DFT results

Within MS2, AcHO$_{2}$(100) surface [P2$_{1}$] (17.0 Å thick film) is found to have an electron affinity of 1.19 eV. The (311) surface of Mg2Si [Fm-3m] (5.7 Å film) was studied in HSE (remark: doubtful: it includes the strain energy of another functional's geometry), where its E$_{surf}$ equals 1.28 J/m2. Within vdW-DF-C09, HPbOI(010) surface [Pnma] (6.3 Å thick film) is found to have an E$_{vac}$ − E$_{VBM}$ of 5.38 eV. A sheet of Sn2Ge2S3Se5 [Pm] (2 layers) was studied in r2SCAN+D3(BJ) (remark: doubtful), where its electron affinity equals 5.77 eV. Au$_{3}$BaSi(11$\bar{2}$0) surface [R3m] (6.8 Å thick film) was studied in HSE (remark: doubtful: it includes the strain energy of another functional's geometry), where its E$_{surf}$ equals 0.78 J/m2. Within HISS, GaPt$_{2}$YGe(100) surface [P4/nmm] (8.3 Å thick film) (remark: doubtful: it includes the strain energy of another functional's geometry) is found to have an E$_{surf}$ of 1.32 J/m2. Within r2SCAN+D3(BJ), Sn$_{2}$NbSe$_{3}$S$_{3}$ [Cm] is found to have a calculated density of 5.069 g/cc, a mean nearest-neighbour (NN) spacing of 2.553 Å, a cell length a of 13.64 Å, a unit cell dimension b of 3.653 Å, a cell parameter along the c axis of 9.009 Å and a conventional unit cell angle β of 104.5 deg. SnFe$_{2}$U$_{2}$(100) surface [P4/mbm] (10.8 Å thick film) was studied in HSE, where its work function φ equals 3.40 eV. Within HSE, SrO$_{2}$(100) surface [Cmcm] (5.2 Å thick film) is found to have an E$_{surf}$ of 0.38 J/m2. Within rVV10, Ga$_{5}$In$_{3}$Se$_{4}$S$_{4}$ [P1] is found to have a cell length a of 3.853 Å, a unit cell dimension b of 6.699 Å and a cell parameter along the c axis of 16.50 Å. The (010) surface of CsHO [Pnma] (8.6 Å film) was studied in r2SCAN+rVV10, where its E$_{surf}$ equals 0.44 J/m2. Within r²SCAN, CuPt$_{8}$ [I4/mmm] is found to have a calculated density of 20.04 g/cc, a mean nearest-neighbour (NN) spacing of 2.716 Å, a cell length a of 8.297 Å, a cell parameter along the c axis of 3.910 Å and an average distance between Pt and its 12 nearest neighbours of 2.770 Å. Within HISS, the (10-10) surface of PdNiCu2 [R-3m] (6.0 Å film) is found to have a calculated electronic band gap of 0.00 eV. A Sb$_{\mathrm{Sn}}$ center (site 1 of 3) in Sn$_{5}$Te$_{6}$ [C2/m] (sublattice concentration 1/15) was studied in optB88-vdW (remark: doubtful: it includes the strain energy of another functional's geometry), where its substitution energy E$_{sub}$ equals 0.28 eV. Within GGA-PBEsol, a Ru$_{\mathrm{Fe}}$ center in FeNb$_{2}$B$_{2}$ [P4/mbm] (sublattice concentration 1/6) is found to have a substitution energy E$_{sub}$ of -0.05 eV. Within HSE, a neutral O$_{\mathrm{i}}$ center in Al$_{7}$GaP$_{4}$As$_{4}$ [P1] (32 atoms per supercell) is found to have a calculated widest DOS gap near the Fermi level E$_{F}$ of 2.037 eV and a calculated electronic gap between occupied and empty levels of 2.037 eV. BiSn$_{2}$Sr$_{2}$(110) surface [Cmmm] (13.1 Å thick film) was studied in r2SCAN+SOC (remark: doubtful: it includes the strain energy of another functional's geometry), where its E$_{surf}$ equals 0.53 J/m2. CrNb$_{4}$N$_{5}$(110) surface [I4/m] (9.7 Å thick film) was studied in r²SCAN, where its magnetization M equals 0.31 μB per atom. Within r²SCAN, the (100) surface of SrZnGa2Sn [Imm2] (4.5 Å film) is found to have an E$_{surf}$ of 0.66 J/m2. Within DFT-LDA, Rh$_{5}$V$_{4}$ [I4/mmm] is found to have a density of electronic states g(E) within roughly 0.2 eV on either side of the Fermi level of 1.222 states/eV per atom. Within GGA-PBEsol, Ti$_{2}$Zr$_{2}$Si$_{3}$GeTe$_{4}$ [Fmm2] is found to have a calculated density of 6.633 g/cc, a mean nearest-neighbour (NN) spacing of 2.720 Å, a cell length a of 7.316 Å, a unit cell dimension b of 7.318 Å, a cell parameter along the c axis of 17.69 Å and an average distance between Ge and its 8 nearest neighbours of 2.673 Å. A Pt$_{\mathrm{Si}}$ center (10-fold site) in Ta$_{5}$Si$_{3}$ [Fmmm] (sublattice concentration 1/12) was studied in GGA-PBEsol, where its density of electronic states g(E) within roughly 0.4 eV on either side of the Fermi level equals 0.350 states/eV per atom. Within PET-OMat-S (machine-learned potential), a neutral Vac$_{\mathrm{C}}$ center in V$_{3}$C [Pmmn] (C-rich limit, 32-atom supercell) is found to have a formation enthalpy of 1.90 eV. Within r²SCAN, AlFe$_{5}$Ti$_{4}$(110) surface [P4/mmm] (6.2 Å thick film) (remark: doubtful) is found to have a calculated electronic band gap of 0.00 eV. A Hf$_{\mathrm{Cu}}$ center (site 2 of 2) in kesterite ZnCu$_{2}$GeTe$_{4}$ (sublattice concentration 1/8) was studied in SCAN+rVV10 (remark: doubtful: it includes the strain energy of another functional's geometry), where its substitution energy E$_{sub}$ equals 0.48 eV. Within r²SCAN, a Ti$_{\mathrm{Ru}}$ center in RuBiF$_{6}$ [R$\bar{3}$] (sublattice concentration 1/4) is found to have a substitution energy E$_{sub}$ of -7.28 eV. Ga$_{4}$AlNP$_{4}$ [Cm] was studied in GGA-PBEsol, where its E$_{mix}$ (ref. Ga$_{5}$NP$_{4}$ and Al$_{5}$NP$_{4}$, both Imm2) equals -10.01 meV/atom. Within GGA-PBEsol, NbTaTi$_{4}$P$_{2}$ [Amm2] is found to have a density of electronic states g(E) within roughly 0.4 eV on either side of the Fermi level of 0.699 states/eV per atom, a Hill-averaged shear modulus G$_{H}$ of 93.97 GPa, an isotropic Young's modulus in the Voigt–Reuss–Hill (VRH) scheme of 240.5 GPa, a maximum phonon frequency at Γ (simulation cell) of 422.1 cm⁻¹, an E$_{mix}$ (ref. Ti$_{2}$TaP and Ti$_{2}$NbP, both Cmcm) of 0.053 meV/atom and a Poisson's ratio (Hill) of 0.280. Within HSE, Zn$_{4}$RuSc$_{2}$(100) surface [P4/nmm] (13.4 Å thick film) (remark: doubtful: it includes the strain energy of another functional's geometry) is found to have an E$_{surf}$ of 1.46 J/m2. Within GGA-PBEsol, a neutral Si$_{\mathrm{i}}$ center in Ge$_{11}$Si [R3] (Si-rich limit, 48-atom supercell) is found to have a formation enthalpy of 2.99 eV. Within WC, HgCd$_{4}$Te$_{5}$(010) surface [Cm] (4.6 Å thick film) (remark: doubtful: it includes the strain energy of another functional's geometry) is found to have an E$_{surf}$ of 0.24 J/m2. Ba3Cu2O5 [Immm] was studied in GGA-PBEsol, where its density of electronic states g(E) within roughly 0.2 eV on either side of the Fermi level equals 0.212 states/eV per atom, its Hill-averaged shear modulus G$_{H}$ equals 46.76 GPa, its isotropic Young's modulus in the Voigt–Reuss–Hill (VRH) scheme equals 121.3 GPa, its Poisson's ratio (Hill) equals 0.297, its longitudinal sound velocity v$_{l}$ (polycrystalline) equals 4.989 km s⁻¹ and its transverse wave speed c$_{T}$ in a polycrystalline solid equals 2.681 km s⁻¹.